formula	symmetry	functional	Be2CdZnTe4–Be2CdZnSe4 mixing energy (Cm endmembers as reference) [meV/atom]
Be2CdZnTe2Se2	No. 8	PBE+D3(BJ)	24.03